Calculated properties

r2SCAN+rVV10 gives sphalerite-structure GaN:(Zn,Ge) with 4.17 at.% Zn and 4.17 at.% Ge relative to all cations (σ = 0, single SQS configuration, Ga44Zn2Ge2N48) (remark: not checked against measurements) a relative energy with respect to the wurtzite phase of 19.2 meV per formula unit.
r2SCAN+rVV10 predicts that sphalerite-structure AlN:(Li,V) with 12.5 at.% Li and 12.5 at.% V relative to all cations (σ = 0, single SQS configuration, Al36Li6V6N48) (remark: not checked against measurements; a structure wasn't relaxed in its final electronic state; a structure has almost no gap, so the k-mesh may be too coarse; sensitive to the k-mesh or electronic state) has a relative energy with respect to the wurtzite phase of -23.3 meV per formula unit.
r2SCAN+rVV10 gives manganese-doped ZnO, hexagonal BN-like polymorph with planarity enforced, 25% cation-site doping (σ = 0, single SQS configuration, Zn36Mn12O48) (remark: not checked against measurements; an electronic state is unsure; a structure has almost no gap, so the k-mesh may be too coarse; sensitive to the k-mesh or electronic state) a relative energy with respect to the wurtzite phase of 79.8 meV per formula unit.
DFT-LDA gives rock salt GaN with Li on 2.08% of the cation sites and Hf on 4.17% of the cation sites (stress-free, one quasi-random Ga45Hf2LiN48 cell) (remark: the same calculation in r2SCAN+rVV10 missed its lab check) a relative energy with respect to the wurtzite phase of 755.4 meV per formula unit.
HSE06 on r2SCAN+rVV10 geometries predicts that Mg/Si co-doped rocksalt Al0.75Sc0.25N with 2.08% Mg and 2.08% Si on the cation sites (σ = 0, single SQS configuration, Al34Sc12SiMgN48) (remark: the same calculation in r2SCAN+rVV10 missed its lab check) has a relative energy with respect to the wurtzite phase of 166.1 meV per formula unit.
DFT-LDA predicts that zinc blende GaN with As on 2.08% of the anion sites (stress-free, Ga48N47As cell) (remark: not checked against measurements) has a relative energy with respect to the wurtzite phase of 8.0 meV per formula unit.
r2SCAN+rVV10 gives planar-constrained hexagonal h-AlN with 4.17% of the cations replaced by B and 4.17% by Y (σ = 0, single SQS configuration, Al44B2Y2N48) (remark: not checked against measurements) a relative energy with respect to the wurtzite phase of 261.8 meV per formula unit.
DFT (r2SCAN) predicts that planar-constrained hexagonal h-GaN with 25% of the cations replaced by Be and 25% by Sn (σ = 0, single SQS configuration, Ga24Be12Sn12N48) (remark: not checked against measurements) has a relative energy with respect to the wurtzite phase of 352.3 meV per formula unit.
DFT (r2SCAN) gives planar-constrained hexagonal h-GaN with 25% of the cations replaced by Zn and 8.33% by W (σ = 0, single SQS configuration, Ga32Zn12W4N48) (remark: not checked against measurements; a structure has almost no gap, so the k-mesh may be too coarse) a relative energy with respect to the wurtzite phase of 347.2 meV per formula unit.
HSE06 on r2SCAN+rVV10 geometries predicts that rock salt ZnS with Ca on 33.3% of the cation sites (stress-free, one quasi-random Zn32Ca16S48 cell) (remark: the same calculation in r2SCAN+rVV10 missed its lab check) has a relative energy with respect to the wurtzite phase of 198.9 meV per formula unit.
r2SCAN+rVV10 predicts that rock salt AlN with Y on 16.7% of the cation sites (stress-free, one quasi-random Al40Y8N48 cell) (remark: this method missed its lab check) has a relative energy with respect to the wurtzite phase of 326.5 meV per formula unit.
r2SCAN+rVV10 gives sphalerite-structure ZnO:(Na,Al) with 8.33 at.% Na and 8.33 at.% Al relative to all cations (σ = 0, single SQS configuration, Zn40Na4Al4O48) (remark: not checked against measurements) a relative energy with respect to the wurtzite phase of 0.0 meV per formula unit.
HSE06 on r2SCAN+rVV10 geometries gives zinc blende ZnO with Na on 8.33% of the cation sites and Y on 8.33% of the cation sites (stress-free, one quasi-random Zn40Na4Y4O48 cell) (remark: not checked against measurements) a relative energy with respect to the wurtzite phase of 25.1 meV per formula unit.
r2SCAN+rVV10 gives layered hexagonal AlN (layers constrained to be planar) doped with 6.25% Mg on the cation sublattice and charge-compensated by 2.08% vacancies on the N sublattice (σ = 0, single SQS configuration, Al45Mg3N47) (remark: not checked against measurements) a relative energy with respect to the wurtzite phase of 153.3 meV per formula unit.
r2SCAN+rVV10 predicts that sphalerite-structure ZnO:(Li,Y) with 4.17 at.% Li and 4.17 at.% Y relative to all cations (σ = 0, single SQS configuration, Zn44Li2Y2O48) (remark: not checked against measurements) has a relative energy with respect to the wurtzite phase of 30.7 meV per formula unit.
DFT (r2SCAN) predicts that sphalerite-structure ZnO:(Na,Ga) with 8.33 at.% Na and 8.33 at.% Ga relative to all cations (σ = 0, single SQS configuration, Zn40Na4Ga4O48) (remark: not checked against measurements) has a relative energy with respect to the wurtzite phase of 3.7 meV per formula unit.
DFT (r2SCAN) gives planar-constrained hexagonal h-GaN with 6.25% of the cations replaced by Zn and 2.08% by W (σ = 0, single SQS configuration, Ga44Zn3WN48) (remark: not checked against measurements) a relative energy with respect to the wurtzite phase of 435.7 meV per formula unit.
HSE06 on r2SCAN+rVV10 geometries predicts that layered hexagonal (held flat) Zn0.67Mg0.33O with Se on 2.08% of the anion sites (stress-free, one quasi-random Zn32Mg16O47Se cell) (remark: not checked against measurements) has a relative energy with respect to the wurtzite phase of 87.9 meV per formula unit.
DFT-LDA predicts that sphalerite-structure AlN:(Sr,Ti) with 12.5 at.% Sr and 12.5 at.% Ti relative to all cations (σ = 0, single SQS configuration, Al36Sr6Ti6N48) (remark: not checked against measurements) has a relative energy with respect to the wurtzite phase of 59.4 meV per formula unit.
HSE06 on r2SCAN+rVV10 geometries predicts that sphalerite-structure Al0.67Sc0.33N:(Ca,Ti) with 2.08 at.% Ca and 2.08 at.% Ti relative to all cations (σ = 0, single SQS configuration, Al30Sc16TiCaN48) (remark: not checked against measurements) has a relative energy with respect to the wurtzite phase of 121.3 meV per formula unit.
DFT (PBEsol) predicts that Cr-doped rocksalt GaN with 4.17% of the cation sites substituted (σ = 0, single SQS configuration, Ga46Cr2N48) (remark: the same calculation in r2SCAN+rVV10 missed its lab check) has a relative energy with respect to the wurtzite phase of 759.6 meV per formula unit.
DFT (PBEsol) predicts that layered hexagonal (held flat) AlN with Mg on 25% of the cation sites and V on 12.5% of the cation sites (stress-free, one quasi-random Al30Mg12V6N48 cell) (remark: not checked against measurements) has a relative energy with respect to the wurtzite phase of 41.2 meV per formula unit.
HSE06 on r2SCAN+rVV10 geometries predicts that zincblende ZnO with 4.17% Ga and 2.08% charge-compensating vacancies on the cation sublattice (σ = 0, single SQS configuration, Zn45Ga2O48) (remark: not checked against measurements) has a relative energy with respect to the wurtzite phase of 24.3 meV per formula unit.
DFT-LDA gives Be/Ti co-doped rocksalt AlN with 12.5% Be and 12.5% Ti on the cation sites (σ = 0, single SQS configuration, Al36Be6Ti6N48) (remark: the same calculation in r2SCAN+rVV10 missed its lab check) a relative energy with respect to the wurtzite phase of 127.1 meV per formula unit.
r2SCAN+rVV10 gives Mg/Zr co-doped rocksalt Al0.75Sc0.25N with 4.17% Mg and 4.17% Zr on the cation sites (σ = 0, single SQS configuration, Al32Sc12Zr2Mg2N48) (remark: this method missed its lab check) a relative energy with respect to the wurtzite phase of 125.4 meV per formula unit.
DFT-LDA gives layered hexagonal Zn0.67Mg0.33O (layers constrained to be planar) doped with 8.33% Li on the cation sublattice and charge-compensated by 4.17% vacancies on the O sublattice (σ = 0, single SQS configuration, Zn28Mg16Li4O46) (remark: not checked against measurements) a relative energy with respect to the wurtzite phase of 29.9 meV per formula unit.
r2SCAN+rVV10 predicts that sphalerite-structure GaN:(Mg,Ta) with 8.33 at.% Mg and 4.17 at.% Ta relative to all cations (σ = 0, single SQS configuration, Ga42Mg4Ta2N48) (remark: not checked against measurements) has a relative energy with respect to the wurtzite phase of 53.8 meV per formula unit.
DFT-LDA gives planar-constrained hexagonal h-GaN with 4.17% of the cations replaced by Sr and 4.17% by Si (σ = 0, single SQS configuration, Ga44Sr2Si2N48) (remark: not checked against measurements) a relative energy with respect to the wurtzite phase of 475.8 meV per formula unit.
DFT (PBEsol) predicts that B3 (zinc blende) ZnO with 2.08% of the anion sites substituted by S (supercell of Zn48O47S, σij = 0 for all components) (remark: not checked against measurements) has a relative energy with respect to the wurtzite phase of 12.9 meV per formula unit.
DFT (r2SCAN) predicts that zinc blende GaN with Be on 4.17% of the cation sites and Ti on 4.17% of the cation sites (stress-free, one quasi-random Ga44Be2Ti2N48 cell) (remark: not checked against measurements) has a relative energy with respect to the wurtzite phase of 22.0 meV per formula unit.
DFT-LDA predicts that sphalerite-structure ZnO:(Na,In) with 8.33 at.% Na and 8.33 at.% In relative to all cations (σ = 0, single SQS configuration, Zn40Na4In4O48) (remark: not checked against measurements) has a relative energy with respect to the wurtzite phase of 10.9 meV per formula unit.
DFT (PBEsol) predicts that layered hexagonal (held flat) AlN with Ga on 4.17% of the cation sites and Y on 4.17% of the cation sites (stress-free, one quasi-random Al44Ga2Y2N48 cell) (remark: not checked against measurements) has a relative energy with respect to the wurtzite phase of 197.7 meV per formula unit.